r²SCAN run on La2PtGa (Amm2) finished: compression modulus = 67 GPa
r²SCAN+U run on Li3CrV2O6 (C2/m) finished: E_form = -2.46 eV/atom
r²SCAN+rVV10 run on Ba4Ga4SnSe12 (P-421c) finished: D_calc = 5.20 g/cm^3, decomposition energy ΔE_d (compound minus competing phases) = -6 meV atom⁻¹, energy of cohesion = 4.11 eV/atom; vs experiment: density = 5.221 g/cm³ (tetragonal, X-ray density)
r²SCAN run on Sc3Sb2Te (I4/mmm) finished: modulus of elasticity in shear = 43 GPa, Young's modulus = 106 GPa